crystal & symmetry & functional & ⟨V_Bader⟩(Hf) [Å^3] & ⟨V_Bader⟩(Si) [Å^3] \\
\hline
hexagonal dihafnium silicide & P-62m & DFT-r2SCAN & 16.6 & 23.4 \\